First-principles data

Within revPBE+D3(BJ), rock salt aluminum antimonide [No. 225] is found to have a DOS near EF (about ±0.2 eV) of 0.523 states/eV per atom and an average vF of 9.147 10⁵ m/s.
indium oxide (In₂O₃) [No. 164] (on the lattice of Gd2O3) was studied in DFT (LDA) (remark: doubtful), where its DOS near EF (about ±0.2 eV) equals 0.029 states/eV per atom.
Within rVV10, TaSnSe₄ [No. 187] is found to have a DOS near EF (about ±0.2 eV) of 0.609 states/eV per atom.
Al [Fm-3m] was studied in DFT (LDA), where its DOS near EF (about ±0.2 eV) equals 0.369 states/eV per atom, its average vF equals 15.12 10⁵ m/s, its Voigt–Reuss–Hill shear modulus equals 36.38 GPa, its polycrystalline Young's modulus (Hill) equals 95.31 GPa, its elastic stiffness coefficient c11 equals 129.0 GPa and its elastic stiffness coefficient c12 equals 60.91 GPa. Experiment gives it a shear modulus of 25 GPa (fcc, 298 K), a Young's modulus of 70 GPa (thin rod), a C11 of 107 GPa (cubic, single crystal, 298 K) and a C12 of 61.3 GPa (fcc).